DFT results

| crystal | space group | functional | principal component of the electric field gradient at the yttrium site [×10²¹ V/m²] | asymmetry parameter of the electric field gradient at Y |
|---|---|---|---|---|
| YTc₂ | #194 | DFT-r2SCAN | 0.51 | 0.00 |